Simulation summary

Cu$_5$MnSb (P4/mmm)
functional: DFT (LDA)
average DOS within approximately ±0.2 eV of the Fermi level: 0.489 states/eV per atom
spin polarization near the Fermi level: -29.26 %
max. atomic spin moment m$_s$: 3.370 Bohr magnetons
magnetocrystalline anisotropy per atom (positive favours an easy axis over an easy plane): 0.020 meV/atom
magnetocrystalline anisotropy energy density (positive for an easy axis): 0.234 MJ/m³
local orbital moment on the most magnetic species: 0.016 Bohr magnetons

vanadium monoxide (R$\bar{3}$m), initial space group R$\bar{3}$m
functional: PBEsol+DMFT
calculated E$_g$: 0.00 eV

ScRuZn5 (P4/mmm)
functional: PBEsol+DMFT
largest long-lived d-shell local moment in the paramagnetic state: 0.109 Bohr magnetons
maximum equal-time d-shell moment: 1.302 Bohr magnetons
quasi-particle mass in units of the bare band mass: 1.058

C$_{22}$H$_4$F$_8$O$_2$ (P$\bar{1}$), under an applied pressure of 2 GPa
functional: r2SCAN+D3(BJ)
remark: doubtful: two programs disagree under rVV10
volume change: -9.048 %

Ca$_4$Cu$_4$SSe$_4$Te (P$\bar{1}$)
functional: MACE-MPA-0 (machine-learned potential)
E$_f$: -1.10 eV per atom

Cu3TaSe4 (I-42m)
functional: DFT-HSE06
calculated direct gap E$_g$,dir: 1.518 eV

Co$_8$FePt$_3$ (P2/m)
functional: EAM (force field)
G$_{VRH}$: 52.81 GPa
E$_{Hill}$: 145.0 GPa
Poisson's ratio (Voigt–Reuss–Hill average): 0.373
longitudinal wave speed c$_L$ in a polycrystal: 4.476 km s⁻¹
polycrystalline transverse sound velocity: 2.017 km s⁻¹
elastic-constant Debye temperature T$_D$: 296.9 K

AuMoPt (Cmmm), at the lattice parameters of MoPdPt
functional: BEEF-vdW
average DOS within approximately ±0.2 eV of the Fermi level: 0.704 states/eV per atom

Fe5PtPdNi3 (Amm2)
functional: DFT-PBEsol
average DOS within approximately ±0.2 eV of the Fermi level: 0.610 states/eV per atom
spin polarization near the Fermi level: -41.27 %
max. atomic spin moment m$_s$: 2.801 Bohr magnetons

CsFO$_3$PbSi (P$\bar{6}$m2)
functional: DFT-r2SCAN
E$_f$: -2.21 eV per atom

SiC (P3m1), +2.25% shear strain between [11-20] and [0001]
functional: DFT-r2SCAN
average electron effective mass: 0.35 mₑ
observed: unstrained SiC (α, wurtzite, P63mc): electron mass 0.6 m_e

Nb2ZrTaW4Si4 (Amm2)
functional: PET-MAD-S 1.6 (machine-learned potential)
G$_{VRH}$: 121.0 GPa
E$_{Hill}$: 303.9 GPa
Poisson's ratio (Voigt–Reuss–Hill average): 0.256
longitudinal wave speed c$_L$ in a polycrystal: 5.599 km s⁻¹
polycrystalline transverse sound velocity: 3.208 km s⁻¹
elastic-constant Debye temperature T$_D$: 426.8 K

In3Ga3N3PAs2 (P1), at 1.5 GPa
functional: SevenNet-l3i5 (machine-learned potential)
cell volume per atom: 18.5 Å3/atom

Cs$_3$H$_3$MoO$_3$ (R3), uniaxial strain ε = +2% along [1$\bar{1}$00]
functional: DFT-PBEsol
remark: doubtful: the cell's symmetry or starting geometry may have kept it from a lower structure
average electron effective mass: 1.04 mₑ

Cd$_2$PbSSe$_2$ (Cm), at the lattice parameters of HgCd$_2$SSe$_2$
functional: DFT-r2SCAN
calculated direct gap E$_g$,dir: 1.873 eV

AgAlCuPt (F$\bar{4}$3m)
functional: DFT-HSE06
E$_f$: -0.24 eV per atom